First-principles data

compound  symmetry  system  functional  result
SrPd2Si2  -  (100)-oriented film, about 8 Å thick  vdW-DF-cx  density of states within about 0.2 eV of the Fermi level 0.623 states/eV per atom
Pt3Ni2CuAl6  Cmmm, #65  neutral missing aluminum atom (next to 6 Al, 4 Ni and 4 Pt), 24-atom cell  HSE06  density of states within about 0.4 eV of the Fermi level 0.292 states/eV per atom